DFT results

LDA on r2SCAN+rVV10 geometries predicts that a freestanding (100)-oriented HfO2 thin film 6 cation layers thick, cut from the ferroelectric orthorhombic Pca2_1 phase (c as the polar axis, adsorbate-free 1×2 supercell of area 51 Å² containing 1 Be_Hf and 1 V_O, dopants in the first cation layer from the surface) (remark: the same calculation in r2SCAN+rVV10 missed its lab check; the doped film is only metastable; the doped film is only metastable with the dopants in the middle; includes a rearrangement of a face with the dopants in the middle) has an E_seg(Be) vs. slab center, negative means segregation is favored of -1.897 eV per Be.